monoclinic hafnium oxide, (N_O–Ca_Hf) defect complex, charge +2, spin 1/2, on the O site with 3 Hf at a mean 2.08 Å, about C1 symmetry, nucleus: Hf with 7 O at 2.05 to 2.22 Å and 1 N at 2.60 Å, 2.6 Å from the atom with the most spin | DD-PBE0 on HSE06 geometries | N↑ − N↓ in the atom's Voronoi cell: 0.012 electrons